At the r2SCAN+rVV10 level, monoclinic SnTe$_5$(100) (space group P2/m) shows a surface formation energy of 0.34 J/m2. According to r2SCAN+rVV10, rhombohedral ScInS$_3$(10$\bar{1}$7) (space group R3c) (remark: may be polar) has a surface formation energy of 0.78 J/m2. At the r2SCAN+rVV10 level, 1T-GeTe$_2$(11$\bar{2}$1) (space group P$\bar{3}$m1) shows a surface formation energy of 0.22 J/m2. At the DFT-r2SCAN level, tetragonal Ag$_2$MgGeO$_4$(100) (space group I$\bar{4}$) shows a surface formation energy of 1.00 J/m2. According to DFT-r2SCAN, hexagonal CdSe(21$\bar{3}$0) (space group P6$_3$mc) has a surface formation energy of 0.41 J/m2. According to DFT-r2SCAN, the (10-1) surface of TlTeS (space group P1) has a surface formation energy of 0.18 J/m2. According to DFT-r2SCAN, orthorhombic Cd$_2$SiO$_5$(110) (space group Imm2) has a surface formation energy of 0.91 J/m2. According to DFT-r2SCAN, orthorhombic Ag$_2$CdSiS$_4$(310) (space group Pna2$_1$) (remark: perhaps lowered by a distortion) has a surface formation energy of 0.34 J/m2. According to DFT-r2SCAN, monoclinic Al$_2$Te$_3$(111) (space group Cc) (remark: may be polar) has a surface formation energy of 0.40 J/m2. According to r2SCAN+rVV10, tetragonal CsCdIn$_3$(116) (space group I4mm) has a surface formation energy of 0.57 J/m2. At the DFT-r2SCAN level, orthorhombic SrGd$_2$O$_4$(100) (space group Pnma) shows a surface formation energy of 1.07 J/m2. According to DFT-r2SCAN, chalcopyrite BeSnP$_2$(110) has a surface formation energy of 1.00 J/m2. According to r2SCAN+rVV10, the (11-20) surface of Hg5Se4S (space group P3m1) has a surface formation energy of 0.25 J/m2. At the DFT-r2SCAN level, tetragonal V$_8$Ni(110) (space group I4/mmm) (no spin) shows a surface formation energy of 2.61 J/m2. At the r2SCAN+rVV10 level, the (11-1) surface of Hf3SnO8 (space group P2) shows a surface formation energy of 1.73 J/m2. According to r2SCAN+rVV10, tetragonal BeZnSn$_2$As$_4$(211) (space group I$\bar{4}$) has a surface formation energy of 0.89 J/m2. According to r2SCAN+rVV10, the (100) surface of AgCuIn2Te2Se2 (space group C2) (remark: perhaps lowered by a distortion) has a surface formation energy of 0.70 J/m2. At the r2SCAN+rVV10 level, cubic Cs$_3$SbS$_3$(310) (space group P2$_1$3) (remark: perhaps lowered by a distortion) shows a surface formation energy of 0.31 J/m2. At the r2SCAN+rVV10 level, monoclinic Zn$_2$Sn$_2$Sb$_3$As(001) (space group C2) (remark: may be polar) shows a surface formation energy of 0.71 J/m2. According to DFT-r2SCAN, rhombohedral ZnAlPS(11$\bar{2}$3) (space group R3m) (remark: may be polar) has a surface formation energy of 1.04 J/m2. At the DFT-r2SCAN level, orthorhombic DyV$_2$Fe$_{10}$(112) (space group Immm) shows a surface formation energy of 2.32 J/m2. At the DFT-r2SCAN level, monoclinic Sr$_2$Zn$_3$(PO$_4$)$_2$(TeO$_3$)$_2$(001) (space group P2$_1$/c) (remark: may be polar) shows a surface formation energy of 1.23 J/m2. According to r2SCAN+rVV10, monoclinic Hg$_2$Cd$_2$TeSe$_3$(101) (space group C2) has a surface formation energy of 0.36 J/m2. At the DFT-r2SCAN level, hexagonal Hf$_2$TaB$_6$(0001) (space group P6/mmm) shows a surface formation energy of 3.34 J/m2. According to DFT-r2SCAN, rhombohedral Tl$_6$WO$_{12}$(0001) (space group R$\bar{3}$) has a surface formation energy of 0.53 J/m2. At the r2SCAN+rVV10 level, orthorhombic Sr$_4$N$_2$Cl$_5$(013) (space group Immm) shows a surface formation energy of 0.45 J/m2. At the DFT-r2SCAN level, rhombohedral HfZr$_2$Co$_9$(01$\bar{1}$8) (space group R$\bar{3}$m) shows a surface formation energy of 2.32 J/m2. According to DFT-r2SCAN, hexagonal CaAl$_2$P$_2$(20$\bar{2}$1) (space group P6$_3$/mmc) (remark: may be polar) has a surface formation energy of 0.98 J/m2. According to DFT-r2SCAN, cubic MgRh$_2$S$_4$(111) (space group Fd$\bar{3}$m) has a surface formation energy of 1.19 J/m2. At the DFT-r2SCAN level, orthorhombic La$_2$Rh(010) (space group Pnma) shows a surface formation energy of 0.82 J/m2. According to DFT-r2SCAN, the (111) surface of Mn5Sn7 (space group I4mm) has a surface formation energy of 0.71 J/m2. At the DFT-r2SCAN level, tetragonal Sr$_4$As$_2$O(110) (space group I4/mmm) shows a surface formation energy of 0.64 J/m2.